formula & symmetry & case & functional & formation energy [eV per atom] \\
\hline
LiCdI$_3$ & C2/m & - & r2SCAN+rVV10 & -0.93 \\
Ca$_5$Bi$_3$O$_{12}$ & P$\bar{6}$2m & - & r2SCAN & -2.19 \\
CaYRhPd & F$\bar{4}$3m & - & r2SCAN & -0.70 \\
Gd$_2$Mo$_3$O$_{12}$ & P$\bar{4}$2$_1$m & - & r2SCAN & -2.69 \\
Cu$_2$Zn$_{0.5}$Mg$_{0.5}$SiSe$_4$ & Pmn2$_1$ & disordered solid solution & r2SCAN & -0.56 \\
Zr$_x$Hf$_{1-x}$CuSi$_2$ (x = 0.75) & P4/nmm & disordered solid solution & r2SCAN & -0.52 \\
BaLa$_4$Cu$_4$FeO$_{13}$ & P4/m & - & r2SCAN+U & -2.47 \\
IrCl6F2 & P21/c & - & r2SCAN+rVV10 & -0.69 \\